Simulation summary

wurtzite OZn (#186), O self-interstitial ($\mathrm{O_{i}}$), charge +1, spin 1/2, about C1 symmetry, nucleus: Zn with 4 O at 1.91 to 2.07 Å, 2.07 Å from the atom with the most spin by PBEsol on HSE06 geometries (remark: the isotropic part lacks core polarization) -> isotropic ⁶⁷Zn hyperfine coupling a -6.49 MHz, axial ⁶⁷Zn hyperfine coupling b (A∥ = a + 2b) 2.66 MHz